When L10 CoPt (+2.4% strain applied along the [110] axis) is calculated with MACE-MPA-0 (machine-learned potential), the energy relative to the unstrained cell is 5.092 meV/atom and the uniaxial stress, positive in tension is 5.100 GPa.

We ran HSE06 on KLiZnS2 in I-4m2 and found that its calculated smallest direct gap is 3.750 eV.

When behierite (BTaO4) is calculated with PBEsol, the formation energy is -2.80 eV per atom.

We ran PBEsol on Ir2CuAl in P4mm and found that its elastic constant C13 is 220.6 GPa, its elastic constant C33 is 268.8 GPa, its elastic constant C44 is 173.2 GPa, its Drude plasma energy (mean over directions) is 5.066 eV, its Drude plasma energy (in the basal plane) is 5.878 eV and its Drude plasma energy (along c) is 2.812 eV.

We ran r2SCAN on Bi5SbWO12 in P1 (remark: doubtful) and found that its electron effective mass is 0.86 electron masses.

We ran MACE-MPA-0 (machine-learned potential) on La2PdZnAs2O2 in P-4m2 (+0.8% biaxial strain in the (110) plane) (remark: without LO-TO splitting) and found that its highest zone-center phonon is 403 cm⁻¹.

When BaLi2AgZn in I4mm is calculated with HSE06 (remark: without LO-TO splitting), the highest zone-center phonon is 271 cm⁻¹.

When Gd2BiO2 in I4/mmm (+2% biaxial (001) strain at constant perpendicular cell length) is calculated with PBEsol, the magnetic moment is 2.79 μB per atom.

We ran optPBE-vdW on Ba2LuPO6 in Fm-3m (ε_biax = +1.6% in the (001) plane) and found that its lowest optical phonon at the zone centre (negative if imaginary) is 128.4 cm⁻¹.

We ran LDA on Li2TlPBr6 in R-3 and found that its hole mass (harmonic mean over directions) is 0.371 m_e.

We ran PBEsol on Cd4SiGeO8 in F-43m and found that its hole mass (harmonic mean over directions) is 1.171 m_e, its shear modulus (Hill average) is 49.60 GPa, its Young's modulus (Hill average) is 135.0 GPa, its elastic constant C11 is 227.3 GPa and its elastic constant C12 is 129.4 GPa.

When In4BNP4 in R3m (on the lattice of Ga4BNP4) is calculated with PET-OMAD-S (machine-learned potential), the lowest optical phonon at the zone centre (negative if imaginary) is -55.40 cm⁻¹.

When magnesite (MgCO3) in R-3c (at 10 GPa) is calculated with PET-OMAD-S (machine-learned potential), the bulk modulus is 158 GPa. Measurements on MgCO3 (R-3c) at ambient pressure find a bulk modulus of 100 GPa.

We ran LDA on Sc4CuAg3 in Im-3m and found that its formation energy is -0.30 eV per atom.

We ran PBEsol+D3 on Pb2CdI6 in P-31m (external pressure of 3 GPa) and found that its volume is 33.8 Å³ per atom.

When LiAlTe2 in P3m1 is calculated with r2SCAN, the volume is 26.6 Å³ per atom.

We ran PBEsol on Hf2WPt in Fm-3m and found that its phonon-limited resistivity at 300 K is 12.4 μΩ cm.

We ran PBEsol on MgCoGa in I4mm and found that its lowest optical phonon at the zone centre (negative if imaginary) is 191.4 cm⁻¹.

When Rh2Ni3 in Immm (ε_biax = -0.5% in the (100) plane) is calculated with HSE03, the density of states within about 0.2 eV of the Fermi level is 0.413 states/eV per atom, the spin polarisation near the Fermi level is -45.20 %, the largest spin moment on one atom is 1.141 μB, the energy relative to the unstrained cell is -14.63 meV/atom and the mean in-plane stress, positive in tension is 0.045 GPa.

When Na2Ti2O5 in C2/m is calculated with BEEF-vdW, the calculated band gap is 3.20 eV.

We ran LDA on ordered CdS0.25Se0.75 in R3m and found that its formation energy is -0.56 eV per atom.

We ran r2SCAN on TaNbCo6Al4 in I4/mmm (ε_biax = -2.25% in the (001) plane) and found that its lowest optical phonon at the zone centre (negative if imaginary) is 106.2 cm⁻¹.

When Y3RuZn2 in P4/mmm is calculated with HSE06, the volume is 21.9 Å³ per atom.

We ran HSE06 on antiperovskite Gd3AlC (ε_biax = -3.6% in the (001) plane) and found that its density of states within about 0.2 eV of the Fermi level is 0.281 states/eV per atom, its spin polarisation near the Fermi level is -4.54 %, its largest spin moment on one atom is 7.041 μB, its energy relative to the unstrained cell is 39.63 meV/atom and its mean in-plane stress, positive in tension is -7.679 GPa.

We ran PET-OMat-S (machine-learned potential) on Li3UO4 in I4/mmm (+3% [100] uniaxial strain, lateral dimensions fixed) and found that its energy relative to the unstrained cell is 5.815 meV/atom and its uniaxial stress, positive in tension is 5.501 GPa.

We ran HSE06 on ZrVSe2Te2 in P3m1 and found that its magnetic moment is 0.22 μB per atom.

We ran r2SCAN on TaTiGe in Fmmm and found that its density of states within about 0.2 eV of the Fermi level is 0.575 states/eV per atom, its Drude plasma energy (mean over directions) is 3.731 eV and its resistivity times mean free path, ρλ (mean over directions) is 14.27 10⁻¹⁶ Ω m².

We ran SevenNet-l3i5 (machine-learned potential) on Ba4Zn4SiGePb2 in Imm2 and found that its volume is 31.2 Å³ per atom.

When NbMo2 in Fmmm is calculated with r2SCAN, the transverse speed of sound in a polycrystal is 3.214 km/s and the elastic Debye temperature is 422.2 K.

When ordered Ga0.75Al0.25N in Pmm2 is calculated with PBEsol, the volume is 11.1 Å³ per atom.

When BaPdInSn in R3m is calculated with SCAN (remark: doubtful: it includes the strain energy of another functional's geometry), the formation energy is -0.70 eV per atom.

When Pb2Sb2O7 in C2/m is calculated with SevenNet-0 (machine-learned potential), the formation energy is -1.26 eV per atom.